Calculated properties

Q: What does DFT-r2SCAN give for tetragonal BaO4W(101) surface?
A: The surface energy γ is 0.54 J/m².

Task: estimate the DFT-r2SCAN result for a (2-1-11)-oriented surface of molybdenum aluminum germanide (MoAlGe) (P3212).
Answer: surface energy γ 1.83 J/m²

Task: estimate the RPBE result for famatinite Cu3S4Sb(112) surface (I-42m).
Answer: surface energy γ 0.13 J/m²

Task: estimate the DFT-r2SCAN result for a (114)-oriented surface of Pt3CuZn4 intermetallic (I4/mmm).
Answer: surface energy γ 1.35 J/m²